First-principles data

formula & functional & remark & result \\
\hline
Ti3Au on F-terminated diamond(001) & DFT-r2SCAN & - & interface energy per unit area -2.17 J/m^2 \\
BaSi$_{6}$/InAlAs$_{2}$(110) & r2SCAN with HSE06 band edges & this method failed its lab check & n-type SBH 0.47 eV; p-type SBH 0.89 eV \\
Hf(10$\bar{1}$1)/BaCu$_{2}$S$_{2}$(001) & r2SCAN+rVV10 & this method failed a lab check: work of separation & work of separation W$_{sep}$ 3.41 J/m^2 \\
junction between SrTiO3 and LaSc0.5Al0.5O3 on LaSc0.5Al0.5O3(001) & a dielectric-dependent hybrid with spin–orbit coupling & this method failed a lab check: barrier for electrons & band offset CBM(LaAl$_{0.5}$Sc$_{0.5}$O$_{3}$) − CBM(SrTiO$_{3}$) 2.599 eV \\
AlInAs$_{2}$(100) [zincblende (110)] on a KSmS$_{2}$(10$\bar{1}$4) substrate & r2SCAN+rVV10 with HSE06 band edges & 4f levels left out & band offset VBM(AlInAs$_{2}$) − VBM(KSmS$_{2}$) 1.59 eV; band offset CBM(AlInAs$_{2}$) − CBM(KSmS$_{2}$) -0.10 eV \\
YSb(100)/B$_{6}$P(10$\bar{1}$1) interface & r2SCAN+rVV10 with HSE06 band edges & this method failed a lab check: a barrier's change between two metals on one substrate & n-type SBH 1.03 eV; p-type SBH 2.17 eV \\
crystalline Nb$_{3}$Zr/a-HfO$_{2}$, with 7 O/nm² at the interface & DFT-r2SCAN & a learned potential made the glass & vacuum work function of the separated metal slab 3.493 eV; ideal work of separation with unrelaxed surfaces 1.917 J/m^2 \\
MoTeS/HfS$_{2}$ bilayer & r2SCAN+rVV10 with HSE06 band edges & - & band offset CBM(MoTeS) − CBM(HfS$_{2}$) 0.112 eV \\